First-principles data

We ran r2SCAN meta-GGA on In_Hf near the a-HfO2/a-InGaZn4O7 interface (0.7 Å into the amorphous HfO2 from interface 1, at a site bonded to 5 O) (remark: one site in one model; the same calculation in HSE06 missed its lab check) and found that its defect level (+1/-1) above EV of a-InGaZn4O7 is 0.59 eV.

We ran r2SCAN meta-GGA on near-interfacial V_O defect with one S atom added, a-Al2O3 on a-InGaZn4O7 (0.2 Å into the amorphous Al2O3 from interface 1) (remark: one site in one model; one charge is only metastable; the glass itself may hold the carrier; the same calculation in HSE06 missed its lab check) and found that its defect level (+1/0) above EV of a-InGaZn4O7 is 0.05 eV.